DFT results

We ran DFT (r2SCAN) on Al<sub>4</sub>PAs<sub>3</sub> in Amm2 and found that its ΔE<sub>f</sub> is -0.66 eV per atom.

We ran DFT (r2SCAN) on CsTiSSe in Pmm2 and found that its near-Fermi-level density of states (DOS, window half-width ≈ 0.2 eV) is 0.267 states/eV per atom, its mean Fermi velocity ⟨v<sub>F</sub>⟩ is 1.133 10⁵ m/s, its spin polarization near the Fermi level is 98.80 % and its maximum local spin moment is 0.783 Bohr magnetons.

When Pt3PdSi4 in Pm is calculated with SevenNet-l3i5 (machine-learned potential) (remark: without LO-TO splitting), the maximum zone-center phonon frequency (no LO-TO splitting) is 363 cm^-1.

We ran DFT (PBEsol) on β-ZnP<sub>2</sub>O<sub>6</sub> (-1% biaxial strain in the (001) plane) and found that its longest center-to-vertex distance in the O coordination polyhedron is 1.616 angstrom and its strain perpendicular to the (001) plane is 0.513 %.

When WCrTe<sub>4</sub> in P-6m2 is calculated with DFT (r2SCAN), the near-Fermi-level density of states (DOS, window half-width ≈ 0.2 eV) is 0.377 states/eV per atom, the spin polarization near the Fermi level is 60.94 % and the maximum local spin moment is 2.634 Bohr magnetons.

We ran DFT (PBEsol) on ScC<sub>2</sub> in P6/mmm and found that its ρλ perpendicular to the c-axis is 8.029 10⁻¹⁶ Ω m² and its ρ × λ parallel to the c axis is 5.581 10⁻¹⁶ Ω m².

We ran MACE-MPA-0 (machine-learned potential) on AuNi<sub>2</sub> in Immm (remark: without LO-TO splitting) and found that its maximum zone-center phonon frequency (no LO-TO splitting) is 219 cm^-1.

We ran PBE+D3 on TlGaSeTe in P6<sub>3</sub>mc (remark: doubtful) and found that its near-Fermi-level density of states (DOS, window half-width ≈ 0.2 eV) is 0.095 states/eV per atom.

We ran r2SCAN+rVV10 on TaAs<sub>2</sub> in C2/m (remark: doubtful: it includes the strain energy of another functional's geometry) and found that its ΔE<sub>f</sub> is -0.55 eV per atom.

We ran HSE06@PBE on Al<sub>2</sub>PAs in P3m1 (at 1 GPa) and found that its computed band gap E<sub>g</sub> is 2.30 eV.

We ran PET-OMat-S (machine-learned potential) on SrBaTi2O6 in P4/mmm (-2% biaxial strain in the (001) plane) and found that its mean atomic volume is 12.4 A^3/atom.

We ran DFT (PBE) on a sheet of MoTe2 (+0.8% biaxial strain in its plane) and found that its near-Fermi-level density of states (DOS, window half-width ≈ 0.2 eV) is 0.237 states/eV per atom.